Calculated properties

ordered Ge0.75Si0.25O2 (C2/m) was studied in GLLB-SC, where its conduction-band effective mass equals 0.34 m_e.

ZnSiN2 (R3m) was studied in MACE-MPA-0 (machine-learned potential), where its elastic tensor component C44 equals 68.48 GPa.

MgMnSnO4 (Imma) was studied in PBE+U, where its atomic volume equals 12.5 Å3/atom.

PbTaSbO6 (F-43m) was studied in DFT (PBEsol) (remark: doubtful), where its reciprocal of the direction-averaged inverse hole effective mass equals 1.605 m_e.

A sheet of VOCl (+2% biaxial strain in its plane) was studied in WC, where its magnetization M equals 0.67 μ_B/atom.

ordered In0.25Ga0.5Al0.25Sb (R3m) (+3% biaxial strain in the (0001) plane) was studied in r2SCAN meta-GGA, where its a-axis length equals 4.552 Å, its cell parameter along the c axis equals 42.78 Å, its density equals 4.986 g cm⁻³, its nearest-neighbor distance averaged over all atoms equals 2.697 Å, its shortest Al nearest-neighbour distance equals 2.670 Å and its maximum distance from Al to its first-shell neighbors equals 2.749 Å.

Within DFT (PBEsol), ThSbS (P4/nmm) is found to have an elastic tensor component C33 of 179.2 GPa, an elastic tensor component C44 of 42.61 GPa, a Poisson's ratio (Voigt–Reuss–Hill average) of 0.276, an isotropic aggregate VP of 4.244 km s⁻¹, a vt (polycrystal) of 2.359 km s⁻¹ and a Debye characteristic temperature from elastic data of 270.7 K.

WSiC2 (P63mc) (-3.6% biaxial strain in the (10-10) plane) was studied in DFT (PBEsol), where its electronic density of states near the Fermi level (within about 0.2 eV) equals 0.444 states/eV per atom.

A sheet of NaSbSeTe (+2.4% uniaxial strain along a shortest lattice vector, other dimensions held) was studied in DFT (PBEsol), where its ionisation energy equals 4.94 eV.

Within LAK, NaLa2FeO6 (R-3) (+2% biaxial strain in the (11-20) plane) (remark: doubtful) is found to have a conduction-band effective mass of 1.95 m_e.

ordered SrZr0.5Ti0.5O3 (P4/mmm) (at 10 GPa) was studied in DFT (PBEsol) (remark: doubtful), where its reciprocal of the direction-averaged inverse hole effective mass equals 1.249 m_e.

In5YN6 (P31m) was studied in GFN1-xTB (tight binding) (remark: without LO-TO splitting), where its ω_max(Γ) equals 544 cm⁻¹.

MgS (P6_3mc) (-0.5% uniaxial strain along [1-100]) was studied in DFT (PBE), where its elastic strain energy equals 0.100 meV/atom and its uniaxial stress σ (positive in tension) equals -0.276 GPa.

Within SevenNet-l3i5 (machine-learned potential), 3R-CuInO2 (+1.6% biaxial strain in the (11-20) plane, other dimensions held) is found to have a softest optical mode frequency at q = 0 (negative if unstable) of 117.4 cm⁻¹.

Within GFN1-xTB (tight binding), WMoSe4 (P-6m2) (+3.6% shear strain between [1-100] and [11-20]) is found to have an elastic strain energy of 4.978 meV/atom and a tangential stress of 2.285 GPa.

MnZn (Pm-3m) was studied in PW91, where its electronic density of states near the Fermi level (within about 0.2 eV) equals 0.558 states/eV per atom, its average Fermi velocity equals 3.433 10⁵ m/s, its degree of spin polarisation around EF equals -0.90 % and its highest spin moment of any atom equals 3.014 μB. As measured, Mn0.50Zn0.50 (alloy, β1, CsCl type, Pm-3m) has an ordered moment of 3.4 μB (for Mn, canted, total Mn moment, neutron diffraction).

BiSbO4 (I4_1/a) was studied in DFT (PBE), where its reciprocal of the direction-averaged inverse hole effective mass equals 1.462 m_e.

InAl5P2As4 (Pmm2) (+2.4% biaxial strain in the (010) plane) was studied in r2SCAN meta-GGA, where its reciprocal of the direction-averaged inverse hole effective mass equals 0.268 m_e.

ordered In0.25Ga0.75Te (P3m1) (+3% biaxial strain in the (0001) plane) was studied in MACE-MPA-0+D3(BJ) (machine-learned potential), where its elastic strain energy equals 13.23 meV/atom and its average of the two in-plane principal stresses (tension taken as positive) equals 2.178 GPa.

Within DFT (PBEsol), WMo2N3 (Cmc2_1) is found to have an electronic density of states near the Fermi level (within about 0.4 eV) of 0.453 states/eV per atom.

antiperovskite Na3OI was studied in RPBE, where its atomic volume equals 22.7 Å3/atom.

Within r2SCAN meta-GGA, ordered Ga0.5Al0.5Bi (P3m1) is found to have an elastic tensor component C33 of 94.88 GPa, an elastic tensor component C44 of 20.08 GPa, a Poisson's ratio (Voigt–Reuss–Hill average) of 0.261, an isotropic aggregate VP of 3.400 km s⁻¹, a vt (polycrystal) of 1.934 km s⁻¹ and a Debye characteristic temperature from elastic data of 201.3 K.

A sheet of ordered W0.5Mo0.5S2 was studied in HSE06 hybrid DFT, where its ionisation energy equals 6.21 eV.

A sheet of MnBiSbTe4 (+2.4% biaxial strain in its plane) was studied in DFT (PBE), where its conduction-band effective mass equals 0.10 m_e.